Calculated properties

CsGaS₂-mC16(001) surface, 8.3 Å film / HSE06@PBE / electron affinity (EA): 2.39 eV
La₂Ni₂Ga₃Al (space group Cmmm, No. 65) / GGA-PBE / volume: 20.1 A^3/atom
LiSbS₂(001) surface (space group C2/c, No. 15), 5.5 Å film / GGA-PBEsol / mean nearest-neighbour distance: 2.435 Å / slab thickness d between the centres of the outermost atoms: 2.923 Å / min. internuclear distance: 2.396 Å
Zr4WC5 (space group R-3m) / r²SCAN / lattice constant a: 3.275 Å / c: 40.17 Å
TiTaNb₂N₄ (space group P3m1, No. 156) / GGA-PBEsol / density of states within about 0.4 eV of the Fermi energy: 0.299 states/eV per atom
tetragonal BaFe₂As₂, Co_Fe, 10% Co / GGA-PBEsol / lattice constant a: 3.897 Å / c: 12.40 Å / ⟨d_NN⟩ (dopant site, 4-fold coordination): 2.300 Å / change in average atomic volume: -0.055 %
RhGe (space group Pnma), (100) surface, 11.3 Å film / GGA-PBE / density of states within about 0.2 eV of the Fermi energy: 0.592 states/eV per atom
KBr (space group Pm-3m), neutral H interstitial, 32-atom cell / LDA / net magnetic moment of the simulation cell (spin only): 1 μB / highest spin magnetic moment among all atomic sites: 0.597 μB